Computed values

Q: What does DFT-r2SCAN give for L10 MnPd (P4/mmm, tetragonal)?
A: The bulk modulus is 143 GPa.

Task: estimate the DFT-r2SCAN result for the La-Pd-Al compound LaPd3Al2 (P6/mmm, hexagonal).
Answer: reflectance (450 nm) 40 %, reflectance (550 nm) 57 %, reflectance (633 nm) 59 % and reflectance (650 nm) 59 %

Task: estimate the r2SCAN+rVV10 result for the thallium mercury beryllium chloride Tl2HgBe2Cl6 (P-1, triclinic).
Answer: formation energy -1.34 eV/atom

Q: What does DFT-r2SCAN give for Ti2Fe2CoRhGa2 (P-4m2, tetragonal)?
A: The quadrupole coupling size (Ga) is 2.63 MHz and the highest NQR line (Ga) is 1.49 MHz.

Q: What does r2SCAN+rVV10 give for Co2SeS (P2, monoclinic)?
A: The states at the Fermi level is 0.48 per eV per atom.

Q: What does DFT-r2SCAN give for the scandium hafnium arsenide Sc4HfAs5 (Immm, orthorhombic)?
A: The interband ε2 (0.5 eV) is 15, the interband ε2 (0.75 eV) is 6.9, the interband ε2 (1 eV) is 7.8, the interband ε2 (1.25 eV) is 9.1, the interband ε2 (1.5 eV) is 9.4 and the interband ε2 (2 eV) is 11.

Task: estimate the r2SCAN+U+rVV10 result for CuPO3F·2H2O (P21/c).
Answer: electrons per atom (filled shells, Cu 3d) 9.2, band centre from the valence band top (filled shells, Cu 3d) -2.99 eV, electrons per atom (filled shells, H 1s) 0.4, band centre from the valence band top (filled shells, H 1s) -7.00 eV, electrons per atom (filled shells, P 3p) 1.0 and band centre from the valence band top (filled shells, P 3p) -5.39 eV

Q: What does DFT-r2SCAN give for Sr2Ag(PO4)2 (C2/m, monoclinic)?
A: The bulk over shear modulus is 2.74, the longitudinal sound speed is 5.03 km/s, the transverse sound speed is 2.49 km/s, the mean sound speed is 2.80 km/s, the Debye temperature is 339 K and the minimum lattice thermal conductivity is 0.92 W/(m K).